IrSc₂Mg (Fm3̄m), (110) face, 7.0 Å thick film / v2-sregTM / work function 4.05 eV